FeMoO4Cl (P4/nmm) by DFT-r2SCAN → formation energy per atom -1.80 eV/atom
Rb3TaMn2As4 (Cm) by r2SCAN+rVV10 → formation energy per atom -0.55 eV/atom
vanadium(III) fluoride (VF3) (P4_2/mnm) by DFT-r2SCAN → maximum magnetic moment on an individual atom 1.50 μ_B, magnetisation μ0M 0.00 T, FM stabilisation energy against the most favourable competing order -49 meV per magnetic atom
RbKFe4O8 (R3) by DFT-r2SCAN → magnetization M 0.14 μ_B/atom